Simulation summary

Formula, Space group, Functional, Result
GaNbO4 (gallium orthoniobate), C2/m, DFT-HSE06, calculated band gap 5.12 eV
TaNb, Pm-3m, DFT-r2SCAN, 5d-projected local density of states at the Fermi level per eV per tantalum atom 1.09; 4d-projected local density of states at the Fermi level per eV per niobium atom 1.16
BiLi4NiO6, C2, r2SCAN+U shifted to the HSE06 gap, refractive index at 589 nm at 39° to the c axis 2.14; 589 nm refractive index along an indicatrix axis inclined at 17° to b 2.22; real part of the refractive index at 589 nm with the electric field 18° off the a axis 2.40
LiPa8S17, C2/m, DFT-r2SCAN, volume 22.4 A^3/atom